First-principles data

InSe (indium(II) selenide), sheet; DFT-PBE; ionization energy: 5.9 eV
HfS2 (hafnium(IV) sulfide), sheet; DFT-PBEsol; ionization energy: 6.3 eV
CrCl3 (chromic chloride), sheet; RPBE; ionization energy: 6.7 eV
ZrSn3S8, sheet; PBE0@PBE; ionization energy: 7.6 eV
V2O5 (divanadium pentoxide), sheet, +1.5% biaxial strain in its plane; DFT-r2SCAN; ionization energy: 9.1 eV
MoTe2 (molybdenum(IV) telluride), sheet; DFT (LDA); ionization energy: 5.1 eV
WS2 (tungsten(IV) sulfide), sheet; DFT-PBEsol; ionization energy: 5.7 eV
GeInSbTe4, sheet; DFT-PBE (remark: doubtful); ionization energy: 5.3 eV
Bi5SbS9, sheet; optB88-vdW (remark: doubtful); ionization energy: 6.3 eV
ordered W0.5Mo0.5Te2, sheet, -0.8% biaxial strain in its plane; DFT-r2SCAN; ionization energy: 4.9 eV
Ge4SSeTe2, sheet, +1% biaxial strain in its plane; DFT (LDA); ionization energy: 4.4 eV
CrFeBr6, sheet; DFT-HSE06 (remark: not the ground state; doubtful); ionization energy: 7.4 eV